Q: What does r²SCAN give for ordered In₀.₅Al₀.₅P [P4̄m2]?
A: The D_calc is 3.68 g/cc, the energy relative to the most stable decomposition products is 14 meV atom⁻¹ and the cohesive energy Ec is 3.74 eV per atom.

Task: estimate the r²SCAN result for TiTaReIn [P4/nmm].
Answer: D_calc 12.13 g/cc, energy relative to the most stable decomposition products 111 meV atom⁻¹, cohesive energy Ec 5.93 eV per atom and electronic DOS g(EF) 0.56 per eV per atom

Q: What does r²SCAN give for Ta2CoAl3 [R-3m]?
A: The D_calc is 9.49 g/cc, the cohesive energy Ec is 5.67 eV per atom and the electronic DOS g(EF) is 0.336 per eV per atom.

Q: What does r²SCAN give for Li₈HfO₆ [P6₃cm]?
A: The D_calc is 3.70 g/cc, the energy relative to the most stable decomposition products is 79 meV atom⁻¹ and the cohesive energy Ec is 4.73 eV per atom.

Task: estimate the r2SCAN+rVV10 result for ordered AlSb₀.₅As₀.₅ [P6₃mc].
Answer: D_calc 4.02 g/cc, energy relative to the most stable decomposition products 47 meV atom⁻¹ and cohesive energy Ec 3.71 eV per atom

Q: What does r²SCAN give for Na14Cd3Sb4O20 [P1]?
A: The D_calc is 4.83 g/cc, the energy relative to the most stable decomposition products is 21 meV atom⁻¹ and the cohesive energy Ec is 3.79 eV per atom.

Q: What does r²SCAN give for La₂CoO₄ [I4/mmm]?
A: The D_calc is 6.55 g/cc, the energy relative to the most stable decomposition products is 32 meV atom⁻¹ and the cohesive energy Ec is 6.36 eV per atom.

Task: estimate the r²SCAN result for GdCu₆AlSb₆F₄₂ [P1̄].
Answer: D_calc 4.36 g/cc, energy relative to the most stable decomposition products 80 meV atom⁻¹, cohesive energy Ec 3.92 eV per atom and electronic DOS g(EF) 0.37 per eV per atom

Task: estimate the r2SCAN+rVV10 result for LiGe₁₀MoTe₈Se₄ [P3m1].
Answer: D_calc 5.92 g/cc

Q: What does r²SCAN give for Zr₃Sn₂C₂ [R3̄m]?
A: The D_calc is 7.17 g/cc, the cohesive energy Ec is 6.28 eV per atom and the electronic DOS g(EF) is 0.27 per eV per atom.

Task: estimate the r²SCAN result for HfTi₂CN₂ [P3̄m1].
Answer: D_calc 8.27 g/cc, energy relative to the most stable decomposition products 47 meV atom⁻¹, cohesive energy Ec 7.13 eV per atom and electronic DOS g(EF) 0.33 per eV per atom

Task: estimate the r2SCAN+rVV10 result for InSb₃O₆(PO₄)₂ [C2/m].
Answer: D_calc 3.37 g/cc, energy relative to the most stable decomposition products 125 meV atom⁻¹ and cohesive energy Ec 4.71 eV per atom